Task: estimate the WC result for L10 CoNi [P4/mmm] (started as Cmmm).
Answer: calculated band gap Eg 0.0 eV

Task: estimate the HSE06 result for tetragonal V2NbCo3 [P4/mmm, No. 123] (remark: doubtful: it relaxed to a cell whose proportions differ from the given one's by over 8%).
Answer: calculated band gap Eg 0.0 eV

Task: estimate the HSE06 result for Rb2TeSeS4 [P1] (+1.2% uniaxial strain along [001]).
Answer: calculated band gap Eg 2.1 eV

Q: What does HSE06 give for tetragonal cadmium hafnate [I4/mcm, No. 140]?
A: The calculated band gap Eg is 2.6 eV.

Q: What does HSE06 give for Sr2NiPtO6 [P-3m1] (on the lattice of Ba2NiPtO6)?
A: The calculated band gap Eg is 2.5 eV.

Q: What does HSE03 give for orthorhombic NbRu6Si5 [Cmmm, No. 65]?
A: The calculated band gap Eg is 0.0 eV.

Task: estimate the HSE06 result for monoclinic NaLa2TlSe3S [Pm, No. 6].
Answer: calculated band gap Eg 2.2 eV

Task: estimate the HSE06 result for hexagonal Zr3Ti3Sn2Ga [P-62m, No. 189].
Answer: calculated band gap Eg 0.0 eV

Q: What does rev-vdW-DF2 give for triclinic C6H10Cl4N4Pt [P-1, No. 2] (at 1.5 GPa)?
A: The calculated band gap Eg is 2.2 eV.

Q: What does HSE06@PBE give for diamond cubic silicon [Fd-3m, No. 227]?
A: The calculated band gap Eg is 1.1 eV.
When it is measured, the band gap is 1.1 eV (bulk).

Task: estimate the DD-r²SCANH result for rhombohedral Ba2AuO2F [R-3m, No. 166].
Answer: calculated band gap Eg 4.8 eV

Task: estimate the r²SCAN result for tetragonal AgCuAl2S4 [I-42m, No. 121] (+0.5% (001) biaxial strain).
Answer: calculated band gap Eg 1.8 eV